trigonal ordered Cd0.5Hg0.5BeS2 in P3m1, no. 156 was studied in r2SCAN, where its θ_D from elastic constants equals 299.9 K.
In experiments on Ti (P63/mmc), the Debye temperature is 425 K (calorimetric, low-temperature specific heat). Within GFN1-xTB (tight binding), hexagonal close-packed Ti is found to have a θ_D from elastic constants of 455.0 K.
Within PET-OMAD-S (machine-learned potential), SiGe9 in Cm is found to have a θ_D from elastic constants of 333.3 K.
Al5PAs4 in Cm was studied in MACE-MPA-0 (machine-learned potential), where its θ_D from elastic constants equals 386.4 K.
tetragonal BaCuRuAs2 in I-4m2, no. 119 was studied in SevenNet-l3i5 (machine-learned potential), where its θ_D from elastic constants equals 222.8 K.
Ga3AlSbAs3 in Pm was studied in SevenNet-0 (machine-learned potential), where its θ_D from elastic constants equals 247.7 K.
Within GFN1-xTB (tight binding), Al4P3Sb in Amm2 is found to have a θ_D from elastic constants of 384.1 K.
When PbS (Fm-3m) is measured, the Debye temperature is 225 K (cubic NaCl, calorimetric, three-dimensional Debye fit, 50 K to room temperature). Within r2SCAN+rVV10, galena (PbS) in Fm-3m, no. 225 (started as Pmmn) is found to have a θ_D from elastic constants of 233.1 K.
rhombohedral ordered Si0.5Ge0.5 in R-3m, no. 166 was studied in PBEsol, where its θ_D from elastic constants equals 448.9 K.
Within SevenNet-0+D3(BJ) (machine-learned potential), orthorhombic YAlO3 in Imma, no. 74 is found to have a θ_D from elastic constants of 628.3 K.
Within PBEsol, NbCo3 in Pm-3m (on the lattice of NbRu3) is found to have a θ_D from elastic constants of 364.8 K.
Within PBE, InAuP2 in P-4m2 is found to have a θ_D from elastic constants of 216.1 K.